Computed values

With DFT-r2SCAN, we obtain for InGaZnO4 (R3m) with Re on 11.1% of the In sites (1.4×10²¹ cm⁻³) (crystal with Ga and Zn in separate layers, periodic array of neutral dopants, at the undoped r2SCAN lattice, site symmetry m) (remark: not checked against measurements; the cell's shape limits the site symmetry) a mean nearest-neighbour distance of rhenium of 2.060 Å, a minimum nearest-neighbor bond length d_min of Re of 2.055 Å, a d_max(Re–NN) of 2.066 Å, a displacement of the Re atom from its ideal lattice site of 0.00 Å and a mean undoped-host bond length at the substitution site of 2.188 Å.